DFT results

Crystal & Space group & Case & Functional & E$_{vac}$ − E$_{VBM}$ [eV] \\
\hline
InZnVF6 & P312 & (11-20) surface, 8.0 Å film & r²SCAN & 5.45 \\
InGaSb$_{2}$(010) surface & Pmc2$_{1}$ & 7.7 Å thick & LDA & 4.73 \\
RbLiTeCl$_{6}$(11-20) surface & P312 & 9.9 Å thick & GGA-PBEsol & 6.48 \\
CdInSbSe & R3m & (11-20) surface, 13.4 Å film & LDA & 5.14 \\
InI$_{2}$(001) surface & Pnna & 11.0 Å thick & GGA-PBEsol & 5.91 \\
Hf$_{2}$Zr$_{3}$Se$_{10}$ & C2/m & nanosheet, 1-layer-thick film & r²SCAN+D3(BJ) & 5.94 \\
Y$_{2}$CI$_{2}$ & - & nanosheet & HSE & 5.63 \\
ScSbS$_{3}$ & P2$_{1}$/m & nanosheet, 1-layer-thick film & rev-vdW-DF2 & 5.87 \\